Simulation summary

clean RuAl(110) slab, surface Ru atom (bonded to 6 Al and 4 Ru, and to Cl of the adsorbate; 0.1 Å above the adsorbate-free surface's top heavy atom) beside intact adsorbed SiH3Cl, surface concentration Γ = 1.00 nm⁻²; RPBE ΔSCF on r2SCAN+rVV10 geometries (remark: its lab check passed, but had no case like this; at best metastable, as a reacted form is lower); Ru 3d5/2 binding energy shift relative to the substrate peak: 0.04 eV